Computed values

We ran HSE on Si4 V1 W3 (space group Pmmm, No. 47) and found that its volume per atom is 14 Å³ per atom.

When Hf1 Ir4 Ti3 Y2 (space group C222, No. 21) is calculated with r²SCAN, the volume per atom is 20 Å³ per atom.

When Nb1 Pt2 Zn1 (space group P4/mmm, No. 123) is calculated with DFT-LDA, the volume per atom is 15 Å³ per atom.

We ran HSE06+D3(BJ) on Bi2S2Te (space group Cm) and found that its volume per atom is 27 Å³ per atom.

When Br1 F2 Na1 (space group P63/mmc, No. 194) (P = 4 GPa) is calculated with r²SCAN, the volume per atom is 16 Å³ per atom.

We ran BEEF-vdW on TiRuCoGa (space group F-43m) (at 4 GPa) and found that its volume per atom is 13 Å³ per atom.

When Fe5Ga (space group C2/m) (+1.6% uniaxial strain along [010]) is calculated with PET-OMat-S (machine-learned potential), the volume per atom is 12 Å³ per atom.

When Ga1 Li1 Pt1 Zr1 (space group F-43m, No. 216) is calculated with r²SCAN, the volume per atom is 16 Å³ per atom.